With GAM, we obtain for SrIrAs (P6_3/mmc) (remark: without LO-TO splitting) a top optical phonon of 199 cm-1.
With MACE-MPA-0 (machine-learned potential), we obtain for NbAgIn2 (P4/mmm) a shear modulus (Hill average) of 42.43 GPa, a Young's modulus (Hill average) of 111.3 GPa, an elastic constant C11 of 125.1 GPa, an elastic constant C12 of 65.78 GPa, an elastic constant C13 of 94.25 GPa and an elastic constant C33 of 149.5 GPa.
With PBEsol, we obtain for Hg3TeS2 (C2) a volume of 26 Å³/atom.
With r2SCAN, we obtain for In3Ga (Pm-3m) an energy of formation of 0.1 eV/atom.
Calculations on Ti2NbSi2 (P4/mbm) with rev-vdW-DF2 yield a density of states within about 0.2 eV of the Fermi level of 0.483 states/eV per atom.
Calculations on CaY2O4 (Fd-3m) with BEEF-vdW yield an energy of formation of -3.5 eV/atom.
With PBEsol, we obtain for MgLaCuP2 (P3m1) (-1.6% equibiaxial strain in (11-20)) (remark: doubtful) a static permittivity of 21.
Calculations on VNi5 (P-62m) with vdW-DF-cx yield an energy of formation of -0.2 eV/atom.